monoclinic Hg2Sn2P3Sb (C2, No. 5) by MACE-MPA-0 (machine-learned potential) -> lowest ω_opt(Γ) (< 0 if imaginary) 28.88 cm⁻¹
TaTiCo6 (Pmm2) by PBEsol -> lowest ω_opt(Γ) (< 0 if imaginary) 121.4 cm⁻¹
tetragonal Cs2CuAuCl2Br4 (I4/mmm, No. 139) by PBEsol -> lowest ω_opt(Γ) (< 0 if imaginary) 25.45 cm⁻¹
CaRhPtSi2 (I-4m2) by SevenNet-l3i5 (machine-learned potential) -> lowest ω_opt(Γ) (< 0 if imaginary) 102.6 cm⁻¹
Hf5SnN8 (F-43m) by PBEsol -> lowest ω_opt(Γ) (< 0 if imaginary) 65.16 cm⁻¹, birefringence Δn (ne − no) 0.000
tetragonal Au4NiCd (P4/mmm, No. 123) by MACE-MPA-0 (machine-learned potential) -> lowest ω_opt(Γ) (< 0 if imaginary) 45.07 cm⁻¹
rhombohedral CdSiBr6 (R-3, No. 148) by PBEsol -> lowest ω_opt(Γ) (< 0 if imaginary) 47.66 cm⁻¹
tetragonal La3AgN3 (P4/mmm, No. 123) by MACE-MPA-0 (machine-learned potential) -> lowest ω_opt(Γ) (< 0 if imaginary) 52.55 cm⁻¹
tetragonal Mg4CrSTe4 (I-4, No. 82) by PET-OMat-S (machine-learned potential) (remark: doubtful: it relaxed to a cell whose proportions differ from the given one's by over 8%) -> lowest ω_opt(Γ) (< 0 if imaginary) 48.53 cm⁻¹
monoclinic lithium orthoantimonate (C2/m, No. 12) by PBEsol -> lowest ω_opt(Γ) (< 0 if imaginary) 203.8 cm⁻¹, direction-averaged optical dielectric constant 3.589, directionally averaged long-wavelength refractive index 1.894
orthorhombic SrPbZnSb2 (Cmc2_1, No. 36) by PET-MAD-S 1.6 (machine-learned potential) -> lowest ω_opt(Γ) (< 0 if imaginary) 38.66 cm⁻¹
orthorhombic Ag2TeS (Cmc2_1, No. 36) by PBEsol -> lowest ω_opt(Γ) (< 0 if imaginary) 27.45 cm⁻¹
Sr2AuP (R3m) by LC-ωPBE+SOC -> lowest ω_opt(Γ) (< 0 if imaginary) 49.90 cm⁻¹
LiSnCl3 (Pm) by SOGGA -> lowest ω_opt(Γ) (< 0 if imaginary) 42.52 cm⁻¹, direction-averaged optical dielectric constant 3.525, directionally averaged long-wavelength refractive index 1.878
trigonal Co2Pb3 (P-3m1, No. 164) by EAM (force field) (remark: doubtful: it relaxed to a cell whose proportions differ from the given one's by over 8%) -> lowest ω_opt(Γ) (< 0 if imaginary) 57.99 cm⁻¹
trigonal NaAlSe2 (P-3m1, No. 164) by r2SCAN -> lowest ω_opt(Γ) (< 0 if imaginary) 123.2 cm⁻¹
cubic LiScRhPt (F-43m, No. 216) by HSE06 -> lowest ω_opt(Γ) (< 0 if imaginary) 140.6 cm⁻¹
Sr2Zr2N5 (P4/mmm) by LDA -> lowest ω_opt(Γ) (< 0 if imaginary) 66.41 cm⁻¹
hexagonal Nb4Zn3 (P6/mmm, No. 191) by PET-OMat-S (machine-learned potential) -> lowest ω_opt(Γ) (< 0 if imaginary) 106.9 cm⁻¹
hexagonal Co4NiCu (P-6, No. 174) by r2SCAN -> lowest ω_opt(Γ) (< 0 if imaginary) 137.6 cm⁻¹
monoclinic BeSnPSb (Cc, No. 9) by PBEsol -> lowest ω_opt(Γ) (< 0 if imaginary) 67.66 cm⁻¹
tetragonal OsAl2B2 (P4/mbm, No. 127) by SevenNet-0 (machine-learned potential) -> lowest ω_opt(Γ) (< 0 if imaginary) 100.1 cm⁻¹
monoclinic HfTi5Sn2O (Cm, No. 8) by SevenNet-0 (machine-learned potential) -> lowest ω_opt(Γ) (< 0 if imaginary) 52.19 cm⁻¹
trigonal ScTa6Nb2 (P-3m1, No. 164) by PET-OMat-S (machine-learned potential) -> lowest ω_opt(Γ) (< 0 if imaginary) 59.78 cm⁻¹